When an In atom (bonded to 6 O at 2.10 to 2.35 Å) in amorphous In-Zn oxide (In:Zn = 1:1) (defect-free, quenched sample 6) is calculated with r²SCAN with semicore states (remark: such values missed their lab check, which had only other elements; a learned potential made the glass), the ¹¹⁵In NQCC (C_Q) is 249 MHz. When an In atom (bonded to 5 O; to 6 O without the defect; 2.48 Å from the defect) at an O vacancy holding two H (charge 0; as two H on metals; the missing O was bonded to 3 In and 1 Zn; nearest metals In at 2.0 Å, Zn at 2.3 Å, In at 2.5 Å, In at 2.5 Å and Zn at 2.6 Å) in a-InGaZnO (In:Ga:Zn = 2:1:3) is calculated with DFT-r2SCAN (remark: such values missed their lab check, which had only other elements; a learned potential made the glass), the ¹¹⁵In NQCC (C_Q) is 210 MHz and the electric field gradient asymmetry parameter is 0.46. When an In atom (bonded to 5 O; 2.97 Å from the defect) at an O vacancy with one H 2.5 Å away (charge -1; as H on metal; the missing O was bonded to 4 In; the metals nearest to the vacant site are In at 1.9 Å, In at 2.0 Å, In at 2.5 Å, In at 2.7 Å and Ga at 3.6 Å) in amorphous InGaZnO4 with a low mass density of 5.53 g cm⁻³ is calculated with HSE06 on r²SCAN geometries (remark: such values missed their lab check, which had only other elements; a learned potential made the glass; metals trap two of the electrons, and in HSE06 such forms are almost never as stable as charge +1; includes a lasting rearrangement of the glass; the sign means little, as η is near 1), the ¹¹⁵In NQCC (C_Q) is -306 MHz. We ran LAK on r²SCAN geometries on an In atom (bonded to 5 O; to 6 O without the defect; 2.45 Å from the defect) at an O vacancy (charge 0; the missing O was bonded to 3 In; nearest metals In at 1.8 Å, In at 1.9 Å, In at 2.4 Å, Zn at 3.0 Å and In at 3.8 Å) in amorphous In-Zn oxide (In:Zn = 5:1) (remark: such values missed their lab check, which had only other elements; a learned potential made the glass; the sign means little, as η is near 1) and found that its ¹¹⁵In NQCC (C_Q) is -242 MHz. We ran HSE06 on r²SCAN geometries on an In atom (bonded to 6 O; 3.16 Å from the defect) at an O vacancy holding two H (charge 0; as two H on metals; the missing O was bonded to 2 In and 2 Ga; nearest metals Ga at 1.6 Å, Ga at 1.9 Å, In at 2.9 Å, In at 3.4 Å and In at 3.5 Å) in amorphous In-Ga-Zn oxide (In:Ga:Zn = 3:2:1) (remark: such values missed their lab check, which had only other elements; a learned potential made the glass; includes a lasting rearrangement of the glass) and found that its ¹¹⁵In NQCC (C_Q) is -141 MHz. When an In atom (bonded to 6 O; 3.95 Å from the defect) at an O vacancy holding two H (charge 0; as two H on metals; the missing O was bonded to 4 In; nearest metals In at 2.1 Å, In at 2.2 Å, In at 2.4 Å, In at 2.9 Å and In at 3.9 Å) in amorphous In2O3 is calculated with DFT-r2SCAN (remark: such values missed their lab check, which had only other elements; a learned potential made the glass), the ¹¹⁵In NQCC (C_Q) is -153 MHz and the electric field gradient asymmetry parameter is 0.75. When an In atom (with a share of the trapped electrons; neighbours O at 2.09, 2.11 and 2.25 Å; nearest metal In at 2.89 Å; 1.64 Å from the defect) at an O vacancy (charge 0; the missing O was bonded to 3 In; nearest metals In at 1.6 Å, In at 1.9 Å, In at 2.3 Å, In at 3.3 Å and In at 3.5 Å) in amorphous In-Ga oxide (In:Ga = 2:1) is calculated with DFT-r2SCAN (remark: such values missed their lab check, which had only other elements; a learned potential made the glass; the sign means little, as η is near 1), the ¹¹⁵In NQCC (C_Q) is -176 MHz and the electric field gradient asymmetry parameter is 0.93. We ran DFT-r2SCAN on an In atom (bonded to 5 O; to 6 O without the defect; 2.21 Å from the defect) at an O vacancy (charge +2; the missing O was bonded to 3 In; nearest metals In at 2.2 Å, In at 2.5 Å, In at 3.1 Å, Ga at 3.5 Å and In at 3.5 Å) in a-InGaZnO (In:Ga:Zn = 3:1:1) (remark: such values missed their lab check, which had only other elements; a learned potential made the glass) and found that its ¹¹⁵In NQCC (C_Q) is -147 MHz and its electric field gradient asymmetry parameter is 0.40. When an In atom (with a share of the trapped electrons; neighbours O at 2.06, 2.28, 2.43 and 2.48 Å; nearest metal Ga at 2.70 Å; 1.53 Å from the defect) at an O vacancy (charge 0; the missing O was bonded to 1 In and 2 Ga; nearest metals Ga at 1.5 Å, In at 1.5 Å, Ga at 2.5 Å, Ga at 3.3 Å and In at 3.4 Å) in amorphous In-Ga-O with In:Ga = 1:2 is calculated with LAK on r²SCAN geometries (remark: such values missed their lab check, which had only other elements; a learned potential made the glass), the ¹¹⁵In NQCC (C_Q) is -390 MHz and the electric field gradient asymmetry parameter is 0.59. We ran HSE06 on r²SCAN geometries on an In atom (bonded to 5 O; 3.28 Å from the defect) at an O vacancy (charge +2; the missing O was bonded to 2 In and 1 Ga; nearest metals Ga at 1.3 Å, In at 2.4 Å, In at 2.5 Å, Zn at 2.9 Å and In at 3.3 Å) in amorphous In-Ga-Zn oxide (In:Ga:Zn = 10:1:1) (remark: such values missed their lab check, which had only other elements; a learned potential made the glass; includes a lasting rearrangement of the glass) and found that its ¹¹⁵In NQCC (C_Q) is 257 MHz. When an In atom (bonded to 5 O; 2.99 Å from the defect) at interstitial H (charge +1; as a hydroxyl; nearest metals Zn at 2.3 Å, In at 2.6 Å, In at 2.7 Å, In at 2.8 Å and In at 3.0 Å) in amorphous In-Zn oxide (In:Zn = 2:1) is calculated with LAK on r²SCAN geometries (remark: such values missed their lab check, which had only other elements; a learned potential made the glass), the ¹¹⁵In NQCC (C_Q) is -154 MHz. When an In atom (bonded to 7 O at 2.14 to 2.40 Å) in amorphous In-Ga oxide (In:Ga = 3:1) (defect-free, quenched sample 5) is calculated with LAK on r²SCAN geometries (remark: such values missed their lab check, which had only other elements; a learned potential made the glass), the ¹¹⁵In NQCC (C_Q) is -191 MHz. We ran LAK on r²SCAN geometries on an In atom (bonded to 5 O; to 6 O without the defect; 3.88 Å from the defect) at an O vacancy with one H 4.8 Å away (charge -1; as H on metal; the missing O was bonded to 1 In and 2 Zn; the metals nearest to the vacant site are In at 1.4 Å, Zn at 2.0 Å, Zn at 2.5 Å, Zn at 3.1 Å and Zn at 3.3 Å) in a-InGaZnO (In:Ga:Zn = 1:1:2) (remark: such values missed their lab check, which had only other elements; a learned potential made the glass; metals trap two of the electrons, and in HSE06 such forms are almost never as stable as charge +1) and found that its ¹¹⁵In NQCC (C_Q) is 264 MHz. We ran HSE06 on r²SCAN geometries on an In atom (neighbours O at 2.09, 2.11, 2.25 and 2.35 Å; H at 1.73 Å; nearest metal In at 3.15 Å; 1.73 Å from the defect) at an O vacancy with one H 2.5 Å away (charge -1; as H on metal; the missing O was bonded to 3 In; the metals nearest to the vacant site are In at 1.6 Å, In at 1.9 Å, In at 2.2 Å, Ga at 3.2 Å and In at 3.5 Å) in amorphous In-Ga oxide (In:Ga = 1:1) (remark: such values missed their lab check, which had only other elements; a learned potential made the glass; metals trap two of the electrons, and in HSE06 such forms are almost never as stable as charge +1) and found that its ¹¹⁵In NQCC (C_Q) is -463 MHz and its electric field gradient asymmetry parameter is 0.59. When an In atom (bonded to 6 O at 2.06 to 2.26 Å) in a-InGaZnO (In:Ga:Zn = 4:1:1) (defect-free quenched configuration #5) is calculated with r²SCAN with semicore states (remark: such values missed their lab check, which had only other elements; a learned potential made the glass), the ¹¹⁵In NQCC (C_Q) is 226 MHz. We ran LAK on r²SCAN geometries on an In atom (bonded to 6 O at 2.12 to 2.25 Å) in amorphous In-Ga-O with In:Ga = 1:5 (defect-free quenched configuration #6) (remark: such values missed their lab check, which had only other elements; a learned potential made the glass) and found that its ¹¹⁵In NQCC (C_Q) is -118 MHz. We ran HSE06 on r²SCAN geometries on an In atom (bonded to 5 O; to 6 O without the defect; 2.81 Å from the defect) at an O vacancy (charge +2; the missing O was bonded to 2 In and 2 Zn; nearest metals In at 2.4 Å, Zn at 2.5 Å, Zn at 2.7 Å, In at 2.8 Å and Zn at 2.9 Å) in amorphous In-Zn-O with In:Zn = 1:2 (remark: such values missed their lab check, which had only other elements; a learned potential made the glass; includes a lasting rearrangement of the glass) and found that its ¹¹⁵In NQCC (C_Q) is 206 MHz. When an In atom (bonded to 5 O; 3.81 Å from the defect) at an O vacancy holding one H (charge +1; as H on metal; the missing O was bonded to 1 In and 3 Zn; nearest metals Zn at 1.8 Å, Zn at 1.8 Å, Zn at 2.0 Å, In at 2.4 Å and Ga at 3.6 Å) in a-InGaZnO (In:Ga:Zn = 1:1:4) is calculated with DFT-r2SCAN (remark: such values missed their lab check, which had only other elements; a learned potential made the glass), the ¹¹⁵In NQCC (C_Q) is 233 MHz and the electric field gradient asymmetry parameter is 0.62.